Simulation summary

AlMoO6Sr2 (Fm-3m); DFT (PBEsol); N(E) within ~0.4 eV of EF: 0.363 states/eV per atom; near-EF spin polarization: 47.15 %; maximum atom-resolved spin moment: 0.526 μB
AlB2-type scandium diboride; r2SCAN meta-GGA; N(E) within ~0.4 eV of EF: 0.274 states/eV per atom
CuSb2Zr6 (P-62m), In substitutional on Sb, 16.7% In substitution; HSE03; N(E) within ~0.4 eV of EF: 0.717 states/eV per atom
Ti6N2O (P-31m), neutral Ti vacancy, 27-atom cell; OFR2; N(E) within ~0.4 eV of EF: 0.724 states/eV per atom
CSi7Sn8 (P1), Bi substitutional on Si (site 7 of 7), substitution level 1/14; DFT (PBEsol); N(E) within ~0.4 eV of EF: 0.222 states/eV per atom
Ru2TaTi3 (P4/mmm), Mo substitutional on Ta, substitution level 1/4; r2SCAN+SOC; N(E) within ~0.4 eV of EF: 0.625 states/eV per atom
Ge3Sn (C2), neutral Sn vacancy (site 1 of 2), cell size N_atoms = 36; DFT (PBEsol) (remark: doubtful: it relaxed to a cell whose proportions differ from the given one's by over 8%); N(E) within ~0.4 eV of EF: 0.255 states/eV per atom
AuCa2Pt (Fm-3m), neutral N interstitial, cell size N_atoms = 32; DFT-LDA; N(E) within ~0.4 eV of EF: 0.409 states/eV per atom
Mo5CuAl2 (P-4m2), neutral Al-on-Mo antisite (next to 4 Al, 2 Cu and 8 Mo), 32-atom cell; DFT-LDA; N(E) within ~0.4 eV of EF: 0.606 states/eV per atom
Al16Rh7Ti6 (Fm-3m), Pt substitutional on Rh (site 1 of 2), substitution level 1/7; HSE06 hybrid DFT; N(E) within ~0.4 eV of EF: 0.359 states/eV per atom
HfNi2Si2 (I4/mmm), Cd substitutional on Ni, substitution level 1/10; r2SCAN meta-GGA; N(E) within ~0.4 eV of EF: 0.437 states/eV per atom
cadmium silicon arsenide (P-4m2), Al substitutional on Si, substitution level 1/8; r2SCAN+D4; N(E) within ~0.4 eV of EF: 0.243 states/eV per atom
ZrNbSi2As2 (P4mm), W substituting for Zr, 1 in 4; r2SCAN-L; N(E) within ~0.4 eV of EF: 0.274 states/eV per atom
cubic Laves phase Cr2Ta, Sn substitutional on Ta, substitution level 1/8; DFT-LDA; N(E) within ~0.4 eV of EF: 0.942 states/eV per atom
La2MnRh3Sb4 (P-4m2), neutral Sb vacancy (site 3 of 3), 30-atom cell; r2SCAN meta-GGA; N(E) within ~0.4 eV of EF: 0.492 states/eV per atom; near-EF spin polarization: 1.94 %; total spin moment ms of the cell: 13.13 μB; maximum atom-resolved spin moment: 4.137 μB
Cu9In2Ti (C2/m), neutral Cu-on-In antisite, cell size N_atoms = 36; HSE06 hybrid DFT; N(E) within ~0.4 eV of EF: 0.398 states/eV per atom
Au7CuPd2Sn6 (Pm), Ag substitutional on Au (site 5 of 7), 14.3% Ag substitution; r2SCAN+D3(BJ) (remark: doubtful: the cells may differ in a second way, such as a distortion that only some of them made, so their differences needn't come from the stated change); N(E) within ~0.4 eV of EF: 0.335 states/eV per atom
As3GeInZn (Cm); optB88-vdW; N(E) within ~0.4 eV of EF: 0.073 states/eV per atom
GaLaPt2 (Pnma), Al substitutional on Pt (5-fold site), substitution level 1/16; HSE06 hybrid DFT; N(E) within ~0.4 eV of EF: 0.453 states/eV per atom
AlCTaZr (Imm2); SOGGA; N(E) within ~0.4 eV of EF: 0.331 states/eV per atom
BaCu8P4 (P-1), Au substitutional on Cu (11-fold site), substitution level 1/16; r2SCAN+SOC; N(E) within ~0.4 eV of EF: 0.312 states/eV per atom
Cu3In (P63/mmc); HSE06 hybrid DFT; N(E) within ~0.4 eV of EF: 0.238 states/eV per atom
B2 AlPd, vanadium substitutional on Al, substitution level 1/16; HSE06 hybrid DFT; N(E) within ~0.4 eV of EF: 0.297 states/eV per atom; near-EF spin polarization: 8.56 %; total spin moment ms of the cell: 3.505 μB; maximum atom-resolved spin moment: 2.706 μB
CsScSe5U (Cmcm), neutral native Sc interstitial, cell size N_atoms = 32; PBEsol+SOC; N(E) within ~0.4 eV of EF: 0.870 states/eV per atom; total spin moment ms of the cell: 8.525 μB; maximum atom-resolved spin moment: 1.985 μB; maximum absolute local orbital moment: 3.027 μB
AgNiRu2 (Cmmm), Ir substitutional on Ru, substitution level 1/18; r2SCAN meta-GGA; N(E) within ~0.4 eV of EF: 1.345 states/eV per atom
Mo5W3 (P4mm), Pb substitutional on Mo (site 2 of 4), substitution level 1/20; HSE06 hybrid DFT; N(E) within ~0.4 eV of EF: 0.376 states/eV per atom
Al3CaFe2 (Cmcm), neutral Ca vacancy, cell size N_atoms = 24; DFT (PBEsol); N(E) within ~0.4 eV of EF: 0.624 states/eV per atom; near-EF spin polarization: -14.18 %; total spin moment ms of the cell: 8.467 μB; maximum atom-resolved spin moment: 1.236 μB
SnTi3 (Pm-3m), Zr substitutional on Sn, substitution level 1/8; r2SCAN-L; N(E) within ~0.4 eV of EF: 1.390 states/eV per atom
Al2Cu3Ni3 (R3m), Ag substitutional on Cu (next to 4 Al, 1 Cu and 3 Ni), substitution level 1/12; r2SCAN meta-GGA; N(E) within ~0.4 eV of EF: 0.523 states/eV per atom
Ge3Hf2SiTa4 (Amm2); MS2; N(E) within ~0.4 eV of EF: 0.326 states/eV per atom
Ge3Nb2Zr3 (P63/mcm), neutral Zr-on-Nb antisite, cell size N_atoms = 32; HSE06 hybrid DFT; N(E) within ~0.4 eV of EF: 0.431 states/eV per atom
Al3IrLa (I4mm), Gd substitutional on La, substitution level 1/5; DFT (PBEsol); N(E) within ~0.4 eV of EF: 0.623 states/eV per atom; near-EF spin polarization: -3.71 %; total spin moment ms of the cell: 7.102 μB; maximum atom-resolved spin moment: 6.976 μB